Computed values

crystal	symmetry	case	functional	remark	result
dissociation of adsorbed CH3O to adsorbed CH3 and O on Sc/Si-terminated ScSi(010) (unit cell with c < a < b)	-	-	harmonic transition-state theory on optB88-vdW//rev-vdW-DF2	the same calculation in rev-vdW-DF2 missed its lab check on barriers; the program warned about an electronic state	log₁₀(k_−1/s⁻¹), reverse step, per site with θ = 1 for each reacting adsorbate, T = 300 °C -7.7
strontium–osmium neutral-atom pair in isolation	-	zero of energy at infinitely separated atoms, lowest electronic state obtained	scalar-relativistic MP2	not checked against measurements; lacks spin-orbit coupling, which matters here	two-body interaction energy at 1.1 Å separation 138.2 eV; two-body interaction energy at 1.2 Å separation 85.33 eV; two-body interaction energy at 1.3 Å separation 52.29 eV; two-body interaction energy at 1.4 Å separation 31.39 eV; two-body interaction energy at 2 Å separation 0.096 eV
TiC	Fm-3m	(100) surface, 17.3 Å slab, relaxed in the 1×1 cell, cut between atomic planes 2.16 Å apart, with Ti and C outermost on both sides, for the Ti atom 2.21 Å below the outermost atom	DFT-r2SCAN	-	outward relaxation relative to the bulk-terminated position -0.02 angstrom; in-plane displacement from the bulk position 0.00 angstrom; QTAIM atomic charge 1.77 e; minimum Ti-C distance 2.132 angstrom
In3AlAs4	#215	C replacing In, chemically ordered alloy	r2SCAN+rVV10	-	closest carbon–arsenic distance, charge state +1 2.09 angstrom; distance of the C atom from the lattice site, charge +1 0.03 angstrom; closest carbon–arsenic distance, charge state 0 2.13 angstrom; distance of the C atom from the lattice site, charge 0 0.01 angstrom
pyrrole adsorbed on TiN(111), with a full layer of O in the places of the next N	-	coverage 1.08 per nm², intact	r2SCAN+rVV10	an idealized termination; a bond of the surface opens	net Bader charge of the adsorbate 0.19 e; work function change upon adsorption -2.16 eV
cyclo[CCH2CH2CHCHCH2CH2CH]* + * → cyclo[CCH2CH2CCHCH2CH2CH]* + H* over Ir(211)	-	-	rev-vdW-DF2	-	TS C···H distance (bond cleavage) 1.55 angstrom; modulus of the imaginary harmonic frequency of the transition structure on a rigid slab 809 1/cm; net charge on the adsorbate at the saddle point (Bader partitioning) -0.29 e; zero-point energy correction to the forward activation energy -0.13 eV
HF-mediated Ge–O bond scission in the GeO2 model cluster Ge(OH)2F-OGe(OH)3 in water	-	associative pathway, 3 additional explicit waters, etchant concentration 1 mol/L	ωB97M-V/SMD//B3LYP-D4	this method missed its lab check; the change with temperature is unreliable	largest free energy barrier at 80 °C measured from the reactants or any preceding minimum 30.0 kJ mol⁻¹; log10 of the per-bond transition state theory rate in s⁻¹ at 80 °C in 1 M etchant 8.4
vanadium-doped tetragonal ZrO2 (P42/nmc), 12.5% of cation sites occupied by V, with compensating vacancies on 3.12% of cation sites	-	fully relaxed Zr27V4O64 supercell, one special quasi-random structure	r2SCAN+rVV10	not checked against measurements; the tetragonal cell is distorted, and is tetragonal only on average	direction-averaged optical permittivity 5.21
gaseous SnFI3⁻	-	doublet, anion of: fluorotriiodotin	ωB97X-D3(BJ)	-	r(Sn-F) 1.953 angstrom; minimum center–ligand bond length r(Sn–I) 2.796 angstrom; center-to-ligand d_max(Sn–I) 2.808 angstrom; fluorine–tin–iodine angle 96 °; narrowest I–Sn–I angle 117 °; maximum I–Sn–I valence angle 121 °
BaPd2As2	P4/mmm	r2SCAN structure	HSE06 + Boltzmann transport with a constant mean free path	the same calculation in r2SCAN missed its lab check	295 K Hall concentration (unsigned, from the mean Hall coefficient) 3.20 ×10²² cm⁻³; Hall mobility at 295 K divided by the mean free path in nm 0.855 cm² V⁻¹ s⁻¹
amorphous Si3N4 with 4.3 NH2 and 4.3 NH per nm²	-	reaction C5H9O2* + H2O → tBuCOOH + OH* at a full inhibitor layer of pivalic acid (bound by tBuCOOH + NH2* → C5H9O2* + NH3; 3.4 per nm²), 1.16 nm² cell	optB88-vdW//r2SCAN+rVV10	r2SCAN+rVV10 missed its lab check on layers' densities and losses; a higher saddle may lie on the way; its edge-sharing tetrahedra may be unusually reactive; one patch of a glass that a learned potential made; the slab has a lower form	barrier height measured from the adsorbed state 1.03 eV; ΔE_TS (vs. separated reactants) 0.62 eV
gas-phase ligand exchange Sc(N(CH3)2)3 + AlH3 → ScH(N(CH3)2)2 + AlH2(N(CH3)2)	-	-	collision-limit rate theory on r2SCAN-D4//ωB97X-D3(BJ)	not checked against measurements; no saddle was found, and the real rate may be far lower; the pair may be trapped as a complex	base-10 logarithm of an upper limit to the limiting high-pressure rate constant k_∞ in cm³ molecule⁻¹ s⁻¹ at 100 °C -9.4; base-10 logarithm of an upper limit to the limiting high-pressure rate constant k_∞ in cm³ molecule⁻¹ s⁻¹ at 200 °C -9.4; base-10 logarithm of an upper limit to the limiting high-pressure rate constant k_∞ in cm³ molecule⁻¹ s⁻¹ at 300 °C -9.3; base-10 logarithm of an upper limit to the limiting high-pressure rate constant k_∞ in cm³ molecule⁻¹ s⁻¹ at 400 °C -9.3
YAu2Si2	#139	-	PBEsol + Boltzmann transport	the same calculation in r2SCAN missed its lab check	a-axis phonon-limited resistivity at 373 K 22.1 μΩ·cm; ρ_c(373 K), phonon-limited 20.0 μΩ·cm; direction-averaged phonon-limited resistivity at 373 K 21.4 μΩ·cm
dissociation step C2(a) → 2 C(a) on TaSi2(10-12) with an outermost Si layer	-	-	harmonic transition-state theory on rev-vdW-DF2	this method missed its lab check on barriers; the saddle has no imaginary mode on a rigid slab	log10(k_1/s⁻¹), forward step, T = 200 °C -0.1; log10(k_1/s⁻¹), forward step, T = 300 °C 2.2; log10(k_1/s⁻¹), forward step, T = 400 °C 3.9
an isolated pair of neutral Si and Hf atoms	-	lowest electronic state found, spin-unrestricted	scalar-relativistic r2SCAN	-	excess of α over β electrons at an interatomic distance of 0.6 Å 2; excess of α over β electrons at an interatomic distance of 0.7 Å 2; excess of α over β electrons at an interatomic distance of 0.8 Å 2; excess of α over β electrons at an interatomic distance of 0.9 Å 2; excess of α over β electrons at an interatomic distance of 1 Å 2; excess of α over β electrons at an interatomic distance of 1.1 Å 2
HI* → H* + I* on Mo(111)	-	-	r2SCAN+rVV10//rev-vdW-DF2	the same calculation in rev-vdW-DF2 missed its lab check	E_TS − E_IS, with the adsorbed reactant as initial state 0.13 eV; saddle-point energy with respect to the gaseous reactant -0.79 eV
gas-phase dissociative ionization e⁻ + GeCl2(NMe2)2 → GeCl(NMe2)2 + Cl⁺ + 2 e⁻	-	-	PBE0-D3(BJ)//ωB97X-D3(BJ)	not checked against measurements	0 K thermochemical threshold energy 16.96 eV
amorphous SiO2 functionalized with Si-CH3 at 4.1 groups per nm²	-	etch step (*O)3Si(CH3) + HF(g) → (*O)3SiF + CH4(g) (HF replacing CH3), at the silicon atom originally bound to oxygen at 1.61, 1.64 and 1.66 Å and to carbon at 1.84 Å, with the 1.84 Å bond being cleaved, 1.45 nm² slab model	transition-state theory on HSE06-D3(BJ)//r2SCAN+rVV10	r2SCAN+rVV10 missed its lab check on barriers; may include the release of crowding strain; one patch of a glass that a learned potential made; one site of one small amorphous model	log base 10 of the number of barrier crossings per second per open site from the gas at 25 °C and 1 Torr -25.7; log base 10 of the number of barrier crossings per second per open site from the gas at 250 °C and 1 Torr -13.6; log base 10 of the number of barrier crossings per second per open site from the gas at 600 °C and 1 Torr -7.2; log₁₀ of the surface reaction rate constant k (s⁻¹) from the adsorbed state at 25 °C -22.6; log₁₀ of the surface reaction rate constant k (s⁻¹) from the adsorbed state at 250 °C -8.0; log₁₀ of the surface reaction rate constant k (s⁻¹) from the adsorbed state at 600 °C -0.2
TS for C penetration into the Al/Ni-terminated NiAl(110) surface	-	θ_C = 1.4 atoms/nm², between the lowest surface minimum and the lowest subsurface minimum at depth ≤ 2.15 Å	rev-vdW-DF2	-	maximum relaxation distance of any host atom 0.66 angstrom; host deformation energy 1.17 eV
SrTiO3 perovskite	-	(001) epi film fully strained to CaRuO3, SG I4cm, pc axes a ≤ b	r2SCAN+rVV10	not checked against measurements; omits the quantum motion that keeps real SrTiO3 non-polar	average Ti polar off-centering along a 0.000 angstrom; mean polar off-centring of titanium along the b axis 0.000 angstrom; mean Ti polar displacement ⟨u_c⟩ 0.111 angstrom
amorphous multicomponent oxide with In, Ga and Zn cations in a mole ratio of 5:1:3	-	O atom (bonded to 3 In and 1 Zn; 2.68 Å from the defect) at an O vacancy holding one H (charge +1; as H on metal; the missing O was bonded to 3 In and 1 Zn; nearest metals Zn at 1.6 Å, In at 2.1 Å, In at 2.6 Å, Zn at 3.0 Å and In at 3.0 Å)	LAK on r2SCAN geometries	such values missed their lab check; a learned potential made the glass	¹⁷O quadrupole coupling constant (C_Q) 1.61 MHz
N_O in amorphous In-Ga-Zn-O (In:Ga:Zn = 5:1:6)	-	O site, original bond lengths 1.84 Å (Ga), 2.06 Å (In), 2.16 Å (In)	DFT-HSE06	a learned potential made the glass; not checked against measurements, and a related check on crystals missed; a single hole may be bound too weakly; one site in one model	effective U parameter (correlation energy) 0.42 eV
CuAu-ordered GaAlAs2	-	Bi replacing As, chemically ordered alloy	r2SCAN with HSE06 band edges	-	only stable charge state 0.00 e
Ni3Al	#221	C at a vacancy trap on the Ni sublattice, C 5-fold coordinated to Ni, vacancy creation included, C from CH4 precursor giving off H2, Ni removed to its elemental phase	DFT-r2SCAN	not checked against measurements; run without spin, though r2SCAN would give the crystal moments	solution energy without ZPE correction 2.48 eV; ZPE-corrected solution energy 1.93 eV
zinc-blende GaP	-	N replacing P, charge-neutral	DFT-PBEsol	-	on-site IFC of N (isotropic) 12.1 eV/Å²
otherwise hydrogen-covered silicon (001)-(2×1) surface	-	reaction B2H6(g) → BH3* + BH3(g) (dissociative adsorption; one BH3 stays on the Si atom) at the two atoms of one dimer (bare Si and bare Ge), in-plane supercell area 2.36 nm²	rev-vdW-DF2//r2SCAN+rVV10	not checked against measurements	binding energy before reaction (negative if bound) -0.34 eV; net reaction energy including product desorption, from separated reactants to separated products 0.74 eV; reaction energy at the most stable site found, from separated reactants to separated products 0.31 eV
pristine Si(100) in the p(2×2) buckled-dimer reconstruction after an uptake of 3.4 HF nm⁻²	-	recoil ejection of F from the surface, 1.18 nm² slab at 0 K, outermost F with 1 bond to substrate Si, launched at 6.819 eV along the outward normal, single run	r2SCAN molecular dynamics	-	outward normal displacement of F at t = 6.76 fs 0.53 angstrom; outward normal displacement of F at t = 14.87 fs 1.06 angstrom; outward normal displacement of F at t = 23.87 fs 1.53 angstrom; outward normal displacement of F at t = 35.87 fs 2.02 angstrom; outward normal displacement of F at t = 50.87 fs 2.52 angstrom; outward normal displacement of F at t = 67.37 fs 3.00 angstrom
bare AlN(10-10)	-	gain peak (mostly the antisymmetric C-H stretch of CH3 bonded to N; the higher in wavenumber of 2 such) in the infrared difference spectrum (after less before, reacting groups only, field normal to the surface, 20 cm-1 line width) of the step SiMe3(NMe2) → SiMe3* + NMe2*, 0.9 nm² per periodic cell	r2SCAN+rVV10	not checked against measurements; the product may have lower forms	integrated absorption intensity A gained per cell, as for one IR line of equal height 26 km/mol
Cu(111) (clean surface)	-	surface Cu atom (bonded to 9 Cu, and to F of the adsorbate; level with the adsorbate-free surface's top heavy atom; one of 3 alike) beside reacted ClF (split into F (on Cu) and Cl (on Cu)), adsorbate coverage of 1.14 per nm²	r2SCAN+rVV10	other products may be lower	shortest Cu-Cu bond distance 2.46 angstrom; max. Cu-Cu bond distance 2.62 angstrom; surface–adsorbate Cu–F bond length 2.09 angstrom
gaseous Sc(SH)2⁻	-	singlet, anion of: bis(sulfanyl)scandium	ωB97X-D3(BJ)	-	zero point energy (ZPE) 0.429 eV; ω_min (harmonic) 67 1/cm; highest harmonic frequency 2498 1/cm
amorphous InGaZnO4 of low density (5.24 g/cm³)	-	O atom (bonded to 1 In, 1 Ga and 1 Zn at 1.87 to 2.11 Å), defect-free, quenched sample 4	HSE06 on r2SCAN geometries	such values missed their lab check; a learned potential made the glass	¹⁷O quadrupole coupling constant (C_Q) 4.56 MHz
a-HfO2 (6.7 OH/nm²)	-	reaction O-H* + Hf(NMe2)4 → O-Hf(NMe2)3* + HNMe2 (Hf(NMe2)4 = tetrakis(dimethylamido)hafnium) at a full inhibitor layer of 3-hexyne (bound by hexyne + H* → C6H11*; 2.5 per nm²), less one molecule per cell,, 1.19 nm² slab cell, gas phase at 10 Pa	transition-state theory on HSE06-D3(BJ)//r2SCAN+rVV10	not checked against measurements; one patch of a glass that a learned potential made; with estimated vibrations	Arrhenius activation energy referenced to the adsorbed state at 250 °C 0.28 eV; log10 of the rate constant from the adsorbed state in s⁻¹ at 250 °C 5.4; base-10 logarithm of the reverse rate coefficient in s⁻¹ at 250 °C 5.4; log10 of the fraction of impinging molecules that react at 250 °C -3.6